First-principles data

1. Cl-covered Si(001)-2×1, strained by −1.5% in its plane, reaction SiH4(g) + Cl* → H* + SiH3Cl(g) (exchange with a surface group; the two bonds swap partners) at a surface Si atom, 2.29 nm² surface cell: r2SCAN+rVV10 transition-state interatomic distance of the H–Si bond made in the reaction 1.62 angstrom, transition-state interatomic distance of the Si–Cl bond made in the reaction 2.42 angstrom, R(H-Si) in the transition-state geometry, bond broken 1.72 angstrom, R(Si-Cl) in the transition-state geometry, bond broken 2.40 angstrom, lower bound on the imaginary frequency of the transition state 320 cm^-1